DFT results

compound	system	method	nearest-neighbor Al-Mo distance (shortest) [Å]	net atomic charge of the Al solute from Bader analysis [e]	extra boundary-normal displacement of the grains compared with the clean boundary (positive = expansion) [Å]
Al at the Σ3 (111) symmetric tilt boundary about [1$\bar{1}$0] in bcc Mo	occupying Mo lattice sites, 2.91 solutes per nm²	r²SCAN	2.80	0.91	-0.01